{"compound": "otherwise clean Si(001) 2×1 surface with one Ge atom in the nearest equivalent outermost-layer site not bonded to the site", "system": "reaction H* + H* → H2(g) (recombinative desorption) at neighbouring atoms of two dimers in one row (Si-H and Si-H), A = 2.36 nm² per surface cell", "method": "r²SCAN+rVV10", "remark": "a bare dimer is flat rather than buckled in some state", "zero-point correction to the activation barrier [eV]": -0.10, "zero-point correction to the reaction energy (to the separated products) [eV]": -0.16}
{"compound": "gas-phase reaction GeH2F2 → GeHF2 + H", "method": "r²SCAN-D4//PBE0-D3(BJ)", "bond dissociation enthalpy at 298 K [kJ/mol]": 335.2}
{"compound": "EtCOOH adsorbed on bare C54-TiSi2(001)", "system": "molecular adsorption, coverage 0.64 nm⁻²", "method": "optB88-vdW", "remark": "not checked against measurements; the thin slab distorts; the surface is metastable, as it has a lower form; a bond of the surface opens", "adsorption energy (negative if bound) [eV]": -2.10}
{"compound": "the gas-phase dissociation RhCp(CO)(NMe3) → RhCp(NMe3) + CO", "method": "PBE0-D3(BJ)//ωB97X-D3(BJ)", "remark": "not checked against measurements", "bond dissociation energy at 0 K [eV]": 2.30}
{"compound": "NiAl(110) with 1.1 Br per nm² on its terrace", "system": "etch step *AlBr + *Br → AlBr2(g) (the Al is an adatom, and takes Br from the terrace), 0.92 nm² cell", "method": "RPBE//r²SCAN+rVV10", "remark": "not checked against measurements; a higher saddle may lie on the way; the open-shell product is less sure", "overall barrier (largest rise from any state to a later one, desorption included) [eV]": 2.22}
{"compound": "uncovered TiN(100) compared with amorphous SiO2 having an OH density of 4.1 nm⁻²", "system": "initial uptake of bis(cyclopentadienyl)dihydridomolybdenum after the inhibitor (dimethylamino)trimethylsilane (100 Pa; a layer with a one-molecule gap in each cell wherever it stays), precursor partial pressure 10 Pa", "method": "transition-state theory on r²SCAN+rVV10 (no better than guessing on published processes)", "remark": "this method missed its lab check on sticking probabilities; first steps on ideal surfaces, not a film's selectivity; one patch of a glass that a learned potential made; the slab has a lower form; this approach missed its lab check on selectivity; uptake on SiO2 is rough; uptake on TiN(100) may be too high", "log10 of the uptake rate on TiN(100) over that on SiO2 (150 °C)": 26.0, "log10 of the uptake rate on TiN(100) over that on SiO2 (250 °C)": 21.9}
{"compound": "the second intermediate in the aqueous cleavage of the Si-N bond of Si(NH2)3-NHCH3 (a cluster model of SiCN) by HF with H3O⁺", "system": "3 further explicit waters, etchant at 1 mol/L, its parts already together, associative path; at this point: adduct", "method": "B3LYP-D4/C-PCM", "Si-N distance (bond to the leaving group) [Å]": 1.960, "Si-O distance (new bond) [Å]": 1.687, "angle between the new bond and the bond to the leaving group [degrees]": 88}
{"compound": "RuAl", "space_group": "Pm-3m", "system": "one Ar atom captured by the Al monovacancy, Ar coordinated by 7 Al and 7 Ru, one Ru displaced from its lattice site onto the Al sublattice", "method": "r2SCAN", "remark": "not checked against measurements; the small cell strains the interstitial, raising its energy; the lone vacancy reconstructs, with one Ru atom moved from its own site to a site of Al", "binding energy of interstitial Ar to the vacancy (positive if they attract, without zero-point energy) [eV]": 5.81, "binding energy of interstitial Ar to the vacancy (positive if they attract, with zero-point energy) [eV]": 5.83}
{"compound": "Zr5Sb3Se", "space_group": "P6_3/mcm", "system": "DFT-r2SCAN optimised crystal structure", "method": "LAK + Boltzmann transport with a constant relaxation time", "remark": "the same calculation in r2SCAN missed its lab check on Hall coefficients for a constant mean free path", "ordinary weak-field Hall coefficient at 295 K (negative if electron-like) (field along a) [×10⁻¹⁰ m³/C]": -0.587, "ordinary weak-field Hall coefficient at 295 K (negative if electron-like) (field along c) [×10⁻¹⁰ m³/C]": 9.74, "ordinary weak-field Hall coefficient at 295 K (negative if electron-like) (averaged over directions) [×10⁻¹⁰ m³/C]": 2.86}
{"compound": "ferroelectric orthorhombic HfO2", "system": "substitutional Au on the Hf site", "method": "r²SCAN with HSE06 band edges", "remark": "spin-orbit coupling matters here, and is left out; less sure for a partly filled d or f shell; the host's gap may be too narrow", "transition level above valence band (+1/0) [eV]": 1.32, "transition level below conduction band (+1/0) [eV]": 4.76, "transition level above valence band (0/-1) [eV]": 1.67, "transition level below conduction band (0/-1) [eV]": 4.41, "transition level above valence band (-1/-2) [eV]": 2.98, "transition level below conduction band (-1/-2) [eV]": 3.10}
{"compound": "clean W(110)", "system": "tris(dimethylamino)silane adsorbed, A = 1.13 nm² per cell", "method": "r²SCAN+rVV10", "shortest distance from the molecule's N to the surface's W [Å]": 2.27, "elongation of the molecule's most stretched Si-N bond on adsorption [%]": 9, "net Bader charge of the adsorbed molecule [e]": -0.52}
{"compound": "layered hexagonal (held flat) Al0.67Sc0.33N with In on 2.08% of the cation sites", "system": "stress-free, one quasi-random Al31Sc16InN48 cell", "method": "HSE06 on r²SCAN+rVV10 geometries", "remark": "this method missed its lab check", "theoretical band gap (counting any defect levels) [eV]": 2.81}
{"compound": "wurtzite GaN", "system": "vacancy on the Ga sublattice complexed with substitutional B on the Ga site, spin-polarized, total moment 3 μB at charge state 0 and 2 μB at charge state -1, not the lowest-energy structure but a metastable one at charge state -1", "method": "r2SCAN", "remark": "the spin is unsure; from an extrapolated curve; such barriers missed their lab check, and real ones can be far lower", "classical capture barrier from the configuration-coordinate curves (electron capture at charge 0) [eV]": 1.02}
{"compound": "a-SiO2 with an OH site density of 4.1 sites/nm²", "system": "HfCl4 adsorbed on a full inhibitor layer of bis(dimethylamino)dimethylsilane (bound by SiMe2(NMe2)2 + H* → SiC4H12N* + C2H7N; 2.1 per nm²), 1.45 nm² surface unit cell, gas-phase pressure of 10 Pa", "method": "transition-state theory on optB88-vdW//r²SCAN+rVV10", "remark": "not checked against measurements; one patch of a glass that a learned potential made; the slab has a lower form; with estimated vibrations", "log10 of the equilibrium fractional coverage by the intact molecule, ignoring reactions (250 °C)": -4.2}
{"compound": "gaseous tetrakis(isocyanato)silane (Si(NCO)4)", "system": "N atom (bonded to C and Si; one of 4 alike), molecule in isolation", "method": "r²SCAN+rVV10", "bond length N-C [Å]": 1.20, "bond length N-Si [Å]": 1.68}
{"compound": "gas-phase DEA reaction BBr2I + e⁻ → BBrI + Br⁻", "method": "CCSD(T)//ωB97X-D3(BJ)", "remark": "not checked against measurements", "thermochemical threshold energy at 0 K [eV]": 0.88}
{"compound": "an isolated pair of neutral Zn and Ge atoms", "system": "lowest electronic state found", "method": "scalar-relativistic r²SCAN", "energy of the next electron configuration found above the lowest (1.1 Å apart) [eV]": 0.15, "energy of the next electron configuration found above the lowest (1.2 Å apart) [eV]": 0.58, "energy of the next electron configuration found above the lowest (1.3 Å apart) [eV]": 0.95}
{"compound": "P42/nmc tetragonal HfO2, Cd on 6.25% of cation sites, compensating O vacancies on 3.12% of O sites", "system": "fully relaxed, single Hf30Cd2O62 SQS", "method": "HSE06 on r²SCAN+rVV10 geometries", "remark": "not checked against measurements; the tetragonal cell is distorted, and is tetragonal only on average", "highest filled level relative to the polar Pca21 phase's (aligned at the anions) [eV]": -0.09, "lowest empty level relative to the polar Pca21 phase's (aligned at the anions) [eV]": 0.45}
{"compound": "clean Mo(110)", "system": "bis(ethylcyclopentadienyl)ruthenium adsorbed on a full inhibitor layer of butanethiol (bound by BuSH → C4H9S* + ½ H2; 5.9 per nm²), less one molecule per cell,, 1.54 nm² surface unit cell, gas-phase pressure of 10 Pa", "method": "transition-state theory on rev-vdW-DF2//r²SCAN+rVV10", "remark": "not checked against measurements; with estimated vibrations", "log10 of the equilibrium fractional coverage by the intact molecule, ignoring reactions (250 °C)": -9.2}
{"compound": "the reaction HN(CH3)2* → CH3NHCH2* + H* on Co(0001)", "method": "harmonic transition-state theory on r²SCAN+rVV10//rev-vdW-DF2", "remark": "the same calculation in rev-vdW-DF2 missed its lab check on barriers", "log10 of the forward rate constant in s⁻¹ (200 °C)": 3.8, "log10 of the forward rate constant in s⁻¹ (300 °C)": 5.4, "log10 of the forward rate constant in s⁻¹ (400 °C)": 6.4, "log10 of the backward rate constant in s⁻¹ (300 °C, per site at unit coverages)": 4.0, "log10 of the reaction probability per collision from the gas (300 °C)": -1.4}
{"compound": "gas-phase dissociation CrMe2 → CrMe + CH3", "method": "ωB97M-V//ωB97X-D3(BJ)", "remark": "not checked against measurements", "bond dissociation energy at 0 K [eV]": 2.06}
{"compound": "gas-phase dissociation GeH2Et → GeH2 + C2H5", "method": "ωB97M-V//ωB97X-D3(BJ)", "remark": "not checked against measurements", "bond dissociation energy at 0 K [eV]": 1.93}
{"compound": "Mo(NtBu)2(NMe2)2 adsorbed on bare RuO2(110)", "system": "coverage 0.85 per nm², reacted: split into MoC10H24N3 (on O and Ru) and C2H6N (on Ru), 1 Mo-N bond opened", "method": "r²SCAN+rVV10", "remark": "this method missed its lab check; the slab's magnetism is unchecked; the slab's magnetism is probably much exaggerated; other products may be lower", "reactive adsorption energy from the gas (negative if exothermic) [eV]": -3.66}
{"compound": "amorphous gallium-zinc oxide (1:1 Ga:Zn)", "system": "O atom (neighbours Ga at 1.85 Å (which has 4 O), Zn at 1.94 Å (3 O), Zn at 2.02 Å (4 O), Zn at 2.09 Å (3 O); 2.77 Å from the defect) at an O vacancy (charge +1; the missing O was bonded to 4 Zn; nearest metals Zn at 1.9 Å, Zn at 1.9 Å, Zn at 2.1 Å, Zn at 2.8 Å and Ga at 3.3 Å)", "method": "LAK on r²SCAN geometries", "remark": "a learned potential made the glass; this form is never the stable one in HSE06", "net s spin on the atom (in its PAW sphere) [electrons]": 0.008, "net p spin on the atom (in its PAW sphere) [electrons]": 0.060}
{"compound": "gas-phase reaction [AlMe2(NH2)]2 → 2 AlMe2(NH2)", "method": "a collision-limit estimate on ωB97M-V//PBE0-D3(BJ)", "remark": "not checked against measurements", "log10 of an upper bound on the high-pressure rate constant in s⁻¹ (200 °C)": -5.3, "log10 of an upper bound on the high-pressure rate constant in s⁻¹ (300 °C)": -1.0, "log10 of an upper bound on the high-pressure rate constant in s⁻¹ (400 °C)": 2.1}
{"compound": "gas-phase reaction Hf(OH)(OMe)3 → Hf(OMe)3 + OH", "method": "a collision-limit estimate on CCSD(T)//PBE0-D3(BJ)", "remark": "not checked against measurements", "log10 of an upper bound on the high-pressure rate constant in s⁻¹ (200 °C)": -41.3, "log10 of an upper bound on the high-pressure rate constant in s⁻¹ (300 °C)": -30.9, "log10 of an upper bound on the high-pressure rate constant in s⁻¹ (400 °C)": -23.5}
{"compound": "low-density amorphous InGaZnO4 (5.53 g/cm³)", "system": "Zn atom (with a share of the trapped electrons; neighbours O at 1.94, 1.99 and 1.99 Å; nearest metal Ga at 2.55 Å; 1.75 Å from the defect) at an O vacancy (charge 0; the missing O was bonded to 1 In, 1 Ga and 2 Zn; nearest metals Ga at 1.6 Å, Zn at 1.8 Å, In at 2.2 Å, Zn at 2.6 Å and Ga at 3.5 Å)", "method": "LAK on r²SCAN geometries", "remark": "such values missed their lab check; a learned potential made the glass", "quadrupole coupling C_Q of ⁶⁷Zn [MHz]": 7.9, "field-gradient asymmetry η": 0.77}
{"compound": "vacancy-compensated Sr-doped Hf0.5Zr0.5O2 (monoclinic, P21/c) with 3.12% Sr on cation sites and 1.56% vacancies on O sites", "system": "coherent with the (001) plane of the polar phase at 0% biaxial strain, in its own most stable orientation, one SQS supercell (Zr16Hf15SrO63)", "method": "r2SCAN", "remark": "not checked against measurements", "mean static permittivity (at fixed strain)": 19.1, "static permittivity normal to the film (at fixed strain, with its long axis along the film's normal and its twofold axis in the film's plane)": 16.2, "mean optical permittivity": 4.68, "lowest principal static permittivity (at fixed strain)": 15.8, "middle principal static permittivity (at fixed strain)": 20.6, "highest principal static permittivity (at fixed strain)": 20.9}
{"compound": "wurtzite GaN alloyed with Gd at 16.7% of the cation sites", "system": "zero pressure, single Ga40Gd8N48 SQS realization, uniform (no nucleation or domain walls) switching through the layered hexagonal structure", "method": "PBEsol", "spontaneous polarization (half the charge switched along c) [μC/cm²]": 120.5}
{"compound": "diffusion of the Ti vacancy along the coincidence interface of C54 TiSi2(001) with bcc Ta(110)", "system": "matched at 6:15 surface cells, rotated by 10.7°, Ta strained by 1.6% and 0.2%, with a the shortest axis and c the longest", "method": "PBEsol", "remark": "the same calculation in r2SCAN missed its lab check; an idealized interface", "segregation energy from the same defect in bulk TiSi2 (negative if bound) [eV]": -2.30}
{"compound": "amorphous Si3N4, surface groups: 4.3 NH2/nm² + 4.3 NH/nm²", "system": "full inhibitor layer of isopropanol (bound by iPrOH → C3H7O* + H*, opening a bond of the surface), grafting density 1.7 molecules/nm², 1.16 nm² simulation cell", "method": "r²SCAN+rVV10", "remark": "one more molecule would fit; one patch of a glass that a learned potential made; sensitive to the site; the slab has a lower form; this layer may not form", "diameter of the widest opening once the most weakly held molecule is removed [Å]": 8.3, "fraction of the surface covered by the molecules' van der Waals spheres": 0.41, "diameter of the widest opening [Å]": 6.1, "mean height of the molecules' top atoms above the surface [Å]": 3.8}
{"compound": "wurtzite Al0.67Sc0.33N alloyed with B at 8.33% of the cation sites", "system": "(0001) epitaxial film, -1% biaxial strain, alloy modeled by one Al28Sc16B4N48 SQS", "method": "r²SCAN+rVV10", "volume per cation site [Å³]": 22.26, "c/a ratio": 1.551, "mean internal parameter u": 0.3979, "mean in-plane stress (positive if tensile) [GPa]": -3.1}